Simulation summary

Task: estimate the HSE06 result for the (100) surface plane of NbP (I41md, No. 109) (10.0 Å thick) (remark: doubtful: the step to a band edge, which was taken from another method's bands, may not hold here).
Answer: IP 4.87 eV

Q: What does GGA-PBE give for the (001) surface plane of Ru2Al3 (I4/mmm, No. 139) (14.3 Å thick)?
A: The mean nearest-neighbour distance is 2.543 Å, the slab thickness d between the centres of the outermost atoms is 12.61 Å and the min. internuclear distance is 2.489 Å.

Q: What does WC give for a neutral Ti vacancy (next to 6 N) in Ti2NbCN2 (P3m1, No. 156) (cell size N_atoms = 24)?
A: The DOS within ~0.4 eV of EF is 0.337 states/eV per atom.

Q: What does MACE-MPA-0 (machine-learned potential) give for In3GaSb3P (Pm)?
A: The Voigt–Reuss–Hill shear modulus is 19.48 GPa, the polycrystalline Young's modulus (Hill) is 51.18 GPa, the highest Γ-point phonon frequency of the simulation cell is 285.2 1/cm, the alloy formation enthalpy from the Amm2 parent compounds In3GaSb4 and In3GaP4 is 29.61 meV per atom, the ν (Hill average) is 0.314 and the empirically predicted hardness HV is 2.942 GPa.

Q: What does r2SCAN+rVV10 give for the (100) surface plane of LaCu2Si2 (I4/mmm, No. 139) (6.2 Å thick) (remark: doubtful: it includes the strain energy of another functional's geometry)?
A: The surface energy per unit area is 1.74 J m⁻².

Task: estimate the GGA-PBEsol result for the (11-20) surface of Be3ZnS2Se2 (R3m) (7.2 Å film).
Answer: mean nearest-neighbour distance 2.123 Å, slab thickness d between the centres of the outermost atoms 6.493 Å and min. internuclear distance 2.014 Å

Q: What does GGA-PBEsol give for the (001) surface of Nb4N5 (I4/m) (6.4 Å film)?
A: The WF is 3.28 eV.

Q: What does GGA-PBE give for the (11-20) surface of InGaSb2 (P3m1) (8.9 Å film) (remark: doubtful: it includes the strain energy of another functional's geometry)?
A: The surface energy per unit area is 0.30 J m⁻².

Task: estimate the r²SCAN result for TiTaSi4 (Amm2, No. 38).
Answer: volume 14.4 Å³/atom

Task: estimate the GGA-PBE result for NiBiP (Pca21, No. 29).
Answer: calculated E_gap 0.00 eV

Task: estimate the r²SCAN result for a F-for-O substitution in rutile-type ZrO2 (P42/mnm, No. 136) (biaxial ε∥ = +1% on (001), 25% F).
Answer: cell spin magnetic moment 0.959 μ_B and largest local spin magnetic moment μ_spin 0.449 μ_B

Task: estimate the r2SCAN+D3(BJ) result for a neutral S vacancy (next to 2 Hf and 1 Zr) in HfZrS2Te2 (Pm) (24-atom cell).
Answer: average outward displacement of the defect's nearest neighbors 0.396 Å and maximum host-atom displacement 0.403 Å